Simulation summary

## ordered HgS0.4Se0.4Te0.2 in I-4m2
GGA-PBEsol results
remark: without LO-TO splitting
maximum zone-center phonon frequency (no LO-TO splitting): 243 cm^-1

## L21 FeCo2Ge, Pb(Ge), 12.5% Pb-doped
r²SCAN results
DOS within ~0.4 eV of EF: 0.280 states/eV per atom
DOS spin polarization near EF: 7.42 %
total magnetic moment per cell: 48 μB
largest single-site spin moment (m_max): 3.122 μB